According to r²SCAN, Ag4 Al3 Mg1 (space group #12) has a wavelength of the dip in R(λ) of 660 nm and a dip reflectance of 65 %.

According to HSE, C₁₄H₁₁ClN₄O₂S (space group #2) has a calculated E_gap of 2.95 eV.

At the r²SCAN level, Ru2 Sb1 Y5 (space group #140) shows a volume of 25.2 Å³/atom.

According to r²SCAN, SrCr2P2 (space group I4/mmm) has a width of the magnon spectrum of 534 meV.

At the r²SCAN level, ThRu3B2 (space group P6/mmm) shows a resistivity–mean free path product along the worst axis of 15.2 ×10⁻¹⁶ Ω m².

At the r²SCAN level, Ag1 Cu2 Ga2 (space group #65) shows a volume of 15.2 Å³/atom.

According to r²SCAN, B1 La1 Mn2 Si2 (space group #123) has a reflectivity (450 nm) of 45 %, a reflectivity (550 nm) of 47 %, a reflectivity (633 nm) of 52 % and a reflectivity (650 nm) of 53 %.

According to r²SCAN+U, Fe1 O6 Sc2 V1 (space group #1) has a stiffness matrix element C24 of 1.8 GPa, a stiffness matrix element C25 of 4.0 GPa, a stiffness matrix element C26 of -5.8 GPa, a stiffness matrix element C34 of -6.7 GPa, a stiffness matrix element C35 of 8.7 GPa and a stiffness matrix element C36 of -5.0 GPa.

At the r²SCAN+rVV10 level, CrNbS4 (space group P2/m) shows a Cr 3d partial density of states at the Fermi level per eV per Cr atom of 0.089, a Nb 4d partial density of states at the Fermi level per eV per Nb atom of 0.14 and a S 3p partial density of states at the Fermi level per eV per S atom of 0.12.

According to r²SCAN, Ca2 Lu1 O6 Ru1 (space group #12) has a hole eff. mass (27° from [101]) of 3.4 m0, a b-axis hole mass mh,b of 5.2 m0 and a hole eff. mass (7° from [101̄]) of 5.4 m0.

According to HSE, CuNiIrS4 (space group Imma) has a calculated E_gap of 0.00 eV.

According to r²SCAN, Hf3FeSn (space group P21/m) has a calculated E_gap of 0.00 eV.

According to r²SCAN, Ca1 F8 Ra3 (space group #139) has a hull distance of 54 meV atom⁻¹, an E_coh per atom of 5.19 eV/atom, a density of 6.20 g/cc and a SOC-corrected formation energy of -4.060 eV/atom.

According to HSE, K₂CrCl₅·H₂O (space group #62) has a calculated Eg^dir of 4.30 eV.

According to r²SCAN, Ba13 Mg2 (space group #2) has a d(log moment)/d(log volume) of 0.20 and a hydrostatic bulk modulus of 8.8 GPa.

According to r²SCAN, Ga1 Pd8 Te2 (space group #71) has a volume-normalised absorption cross-section of a small spherical particle in water over 400–700 nm of 19 μm²/μm³ and a volume-normalised absorption cross-section of a small spherical particle in water over 700–1350 nm of 5.1 μm²/μm³.

At the r²SCAN level, Al5 Ba4 Ga1 Sr1 (space group #187) shows a resistivity–mean free path product along the worst axis of 69.7 ×10⁻¹⁶ Ω m².

According to HSE, Cu3 Li1 S4 Zr1 (space group #215) has a calculated Eg^dir of 3.24 eV and a calculated band gap with SOC of 3.02 eV.

According to r²SCAN, Fe5 Rh6 V1 (space group #10) has an electronic DOS at the Fermi energy of 0.63 per eV per atom.

At the r²SCAN+rVV10 shifted to the HSE06 gap level, NiAu2(CN)8·8H2O (space group P-1) shows a refractive index n at 11° from [100] (λ = 589 nm) of 1.50, a principal refractive index at 589 nm (18° from b) of 1.66 and a refractive index at 589 nm at 31° to the c axis of 1.71.

According to r²SCAN, Ac1 Cs2 I1 O6 (space group #166) has a conduction-band density-of-states effective mass of 0.75 m0, an effective conduction band density of states (300 K) of 1.6e+19 cm^-3, a splitting between the lowest and second-lowest conduction bands of 0.70 eV, a hole effective mass of 15 m0, a hole density-of-states effective mass of 8.3 m0 and an effective density of states in the valence band at 300 K of 6e+20 cm^-3.

According to r²SCAN, SrMg3Ge2 (space group C2/m) has a G-modulus of 32.8 GPa, a Young's modulus of 80.3 GPa, a Poisson's ratio of 0.22, a density of 3.64 g/cc, a hydrostatic bulk modulus of 48.4 GPa and an A^U of 0.25.

According to r²SCAN, Ca1 Cr1 Fe1 P2 (space group #119) has a maximum sphere-projected spin moment of 2.60 μB.

At the r²SCAN level, C5 La4 Ru3 (space group #12) shows a number of 5d electrons per lanthanum atom in filled states of 1.9, a DOS-weighted average of E − EF over occupied La 5d states of -2.73 eV, a number of 4f electrons per lanthanum atom in filled states of 0.2, a DOS-weighted average of E − EF over occupied La 4f states of -1.90 eV, a number of 4d electrons per ruthenium atom in filled states of 7.1 and a DOS-weighted average of E − EF over occupied Ru 4d states of -2.26 eV.